First-principles data

HSE run on tetragonal ordered ZnS0.2Se0.4Te0.4 (space group I4mm, #107) (remark: doubtful: it includes the strain energy of another functional's geometry) finished: E_f = -0.5 eV per atom
DFT-LDA run on rhombohedral BAlPSb (space group R3m, #160) finished: E_f = -0.1 eV per atom
GGA-PBEsol run on rhombohedral MnZnSe2 (manganese zinc selenide) (space group R-3m, #166) (remark: not the ground state) finished: E_f = -0.3 eV per atom
BEEF-vdW run on cubic LiScCu4 intermetallic (space group F-43m, #216) finished: E_f = -0.2 eV per atom
SevenNet-0 (machine-learned potential) run on tetragonal Pt6InGe (platinum indium germanide) (space group P4/mmm, #123) finished: E_f = -0.3 eV per atom
TM run on tetragonal MgLaPd2Ge (magnesium lanthanum palladium germanide) (space group I-4m2, #119) finished: E_f = -0.7 eV per atom
DFT-LDA run on tetragonal HfTiSi (hafnium titanium silicide) (space group P4/nmm, #129) finished: E_f = -0.8 eV per atom
r2SCAN+rVV10 run on tetragonal Ba2MnO2Cl2 (space group I4/mmm, #139) (remark: not the ground state) finished: E_f = -2.7 eV per atom
SG4 run on cubic HfRuRhIn intermetallic (space group F-43m, #216) finished: E_f = -0.7 eV per atom
GGA-PBEsol run on cubic NaPbSb (sodium lead antimonide) (space group F-43m, #216) finished: E_f = -0.2 eV per atom
WC run on trigonal TaV3Ge2C2 (space group P3m1, #156) (remark: doubtful: it includes the strain energy of another functional's geometry) finished: E_f = -0.6 eV per atom
TM run on TaNiCu4 (space group F-43m) finished: E_f = 0.0 eV per atom
r²SCAN run on monoclinic ordered In0.2Al0.8Sb0.8P0.2 (space group Cm, #8) finished: E_f = -0.3 eV per atom
GGA-PBEsol run on ScPtRhIn (space group F-43m) finished: E_f = -0.9 eV per atom
optB86b-vdW run on hexagonal Mg2LaCuP3 (magnesium lanthanum copper phosphide) (space group P6_3/mmc, #194) (remark: doubtful: it includes the strain energy of another functional's geometry) finished: E_f = -0.7 eV per atom
PET-OMat-S (machine-learned potential) run on Cu2ZnSiTe4 (space group I-4) finished: E_f = -0.2 eV per atom
PET-OMat-S (machine-learned potential) run on tetragonal LaRu2P2 (lanthanum ruthenium phosphide) (space group I4/mmm, #139) finished: E_f = -1.1 eV per atom
HSE run on orthorhombic Ta3VW4 intermetallic (space group Cmmm, #65) (remark: doubtful: it includes the strain energy of another functional's geometry) finished: E_f = -0.1 eV per atom
r2SCAN+D3(BJ) run on trigonal HfSnS2Te2 (space group P3m1, #156) finished: E_f = -0.8 eV per atom
MS-B86bl run on tetragonal Mn5Fe3N2 (manganese iron nitride) (space group I4/mmm, #139) finished: E_f = -0.1 eV per atom
r²SCAN run on monoclinic Sr4YSc7O16 (strontium yttrium scandium oxide) (space group Pm, #6) finished: E_f = -3.6 eV per atom
PET-OMat-S (machine-learned potential) run on Ta2AlC MAX phase finished: E_f = -0.6 eV per atom
HSE run on ScTaO4 (space group Cmmm) finished: E_f = -3.3 eV per atom
DFT-LDA run on orthorhombic AlCoIrNi intermetallic (space group Pmmm, #47) (remark: doubtful: it includes the strain energy of another functional's geometry) finished: E_f = -0.4 eV per atom
vdW-DF run on rhombohedral LaCuS2 (lanthanum copper sulfide) (space group R-3m, #166) (remark: doubtful: it includes the strain energy of another functional's geometry) finished: E_f = -1.5 eV per atom
DFT-LDA run on orthorhombic Sc4Bi2AsTe (space group Cmmm, #65) (remark: doubtful: it includes the strain energy of another functional's geometry) finished: E_f = -1.1 eV per atom
rev-vdW-DF2 run on tetragonal Hf3AgGa2 intermetallic (space group P4/mmm, #123) (remark: doubtful: it includes the strain energy of another functional's geometry) finished: E_f = -0.3 eV per atom
DFT-LDA run on cubic TiNbCr4 intermetallic (space group F-43m, #216) finished: E_f = -0.1 eV per atom
GGA-PBEsol run on tetragonal HfNb2CN2 (space group I4mm, #107) finished: E_f = -1.2 eV per atom
MS-PBEl run on trigonal ordered Cs0.5Na0.5AgTe (space group P-3m1, #164) finished: E_f = -0.6 eV per atom
r2SCAN+rVV10 run on orthorhombic TiCu2 intermetallic (space group Cmcm, #63) finished: E_f = -0.1 eV per atom
PET-OMat-S (machine-learned potential) run on TaWRu4Rh2 (space group P4/mmm) finished: E_f = -0.2 eV per atom